Simulation summary

CHCH(C)O adsorbed on the Mo(111) surface; RPBE//rev-vdW-DF2 (remark: the same calculation in rev-vdW-DF2 missed its lab check); formation energy (against CH4(g), H2O(g) and H2(g)): 3.41 eV
NH adsorbed on the Ru(10-15) surface; r2SCAN+rVV10//rev-vdW-DF2 (remark: the same calculation in rev-vdW-DF2 missed its lab check); formation energy (against NH3(g) and H2(g)): -0.70 eV
O_i in low-density a-InGaZnO4 (ρ = 4.75 g/cm³), at a site where it rests at charge 0 as a peroxide ion, with O bonded to Zn at 1.92 Å, In at 2.20 Å, and O bonded to In at 2.14 Å, In at 2.31 Å, Fermi level at the conduction band minimum, against ½O2; DD-PBE0 (remark: a learned potential made the glass; not checked against measurements, and a related check on crystals missed; one site in one model; includes a lasting rearrangement of the glass); formation energy (charge 0): 0.68 eV